When beta-zinc pyrovanadate (C2/m, #12) (under uniaxial strain of -3.6% in the [100] direction, other dimensions fixed) is calculated with PBEsol, the hole mass (harmonic mean over directions) is 2.563 m_e, the energy relative to the unstrained cell is 9.349 meV/atom and the uniaxial stress, positive in tension is -6.811 GPa. We ran GLLB-SC on cubic perovskite cesium cadmium fluoride (Pm-3m, #221) (uniaxial strain ∥ [001]: +1.2%) (remark: doubtful) and found that its hole mass (harmonic mean over directions) is 1.019 m_e. When monoclinic Li2ZrO3 (C2/c) (+0.5% biaxial strain in the (001) plane) is calculated with RPBE (remark: doubtful), the hole mass (harmonic mean over directions) is 1.512 m_e. When Ga₂ScYN₄ (Cm, #8) (keeping the YScAl₂N₄ lattice) is calculated with PBE, the hole mass (harmonic mean over directions) is 0.642 m_e. When ZnCd₂MgTe₄ (Cm, #8) (uniaxial strain ∥ [001]: +1%) is calculated with PBE, the hole mass (harmonic mean over directions) is 0.214 m_e, the energy relative to the unstrained cell is 0.382 meV/atom and the uniaxial stress, positive in tension is 0.411 GPa. We ran r2SCAN on AlGaAs₂ (Cm, #8) and found that its hole mass (harmonic mean over directions) is 0.233 m_e. When KCaF3 (Pm-3m) is calculated with r2SCAN+D4 (remark: doubtful), the hole mass (harmonic mean over directions) is 3.733 m_e. When AlB₃N₂As₂ (Pmm2, #25) (4 GPa) is calculated with PBEsol+SOC (remark: doubtful), the hole mass (harmonic mean over directions) is 0.349 m_e. We ran PBE on CdZn2S2Te (Imm2) and found that its hole mass (harmonic mean over directions) is 0.528 m_e, its shear modulus (Hill average) is 21.75 GPa, its Young's modulus (Hill average) is 57.54 GPa, its Poisson's ratio (Hill average) is 0.323 and its longitudinal speed of sound in a polycrystal is 4.149 km/s. When Zn₅MgO₆ (R3, #146) (ε_biax = +1% in the (0001) plane) is calculated with PBE, the hole mass (harmonic mean over directions) is 0.608 m_e. When Tl2CsScF6 (I4/m) (at 4 GPa) is calculated with PBEsol (remark: doubtful), the hole mass (harmonic mean over directions) is 1.944 m_e. We ran PBEsol on LiNaSe₂ (P6₃/mmc, #194) and found that its hole mass (harmonic mean over directions) is 0.645 m_e.